* trigonal diplatinum silicide (P31m), neutral missing platinum atom (11-fold site), 27-atom cell, Pt-rich growth conditions: PET-MAD-S 1.6 (machine-learned potential) formation energy 0.31 eV
* trigonal MoSiC$_{2}$ (P3m1), neutral carbon self-interstitial, supercell size: 32 atoms, reference: pure elements: PBE formation energy 1.86 eV
* monoclinic W$_{3}$NbS$_{4}$Se$_{4}$ (Pm), neutral missing selenium atom (site 1 of 4), supercell size: 24 atoms, reference: pure elements: LDA (remark: doubtful: it includes the strain energy of another functional's geometry) formation energy 3.28 eV
* orthorhombic TiSi$_{3}$O$_{8}$ (Cmmm), neutral missing oxygen atom (site 1 of 3), supercell size: 24 atoms, reference: pure elements: PBE (remark: doubtful: it includes the strain energy of another functional's geometry) formation energy 5.35 eV